Computed values

We ran hybrid DFT (HSE06) on Si on Hf's site next to a vacancy of O in HfZrO4 (Pc) (polar orthorhombic phase, Hf and Zr in alternate (001) planes, charge -1, spin 1/2, on the O site with 2 Hf and 1 Zr at a mean 2.11 Å, about C1 symmetry, nucleus: O with 1 Si at 1.72 Å and 2 Zr at 2.09 to 2.22 Å, 1.72 Å from the atom with the most spin) and found that its principal component of A(¹⁷O) with the smallest absolute value is -1.79 MHz, its ¹⁷O A-tensor eigenvalue of intermediate magnitude is -3.14 MHz, its principal component of A(¹⁷O) with the largest absolute value is -14.9 MHz and its core-polarization contribution to the ¹⁷O isotropic hyperfine coupling constant is 2.87 MHz.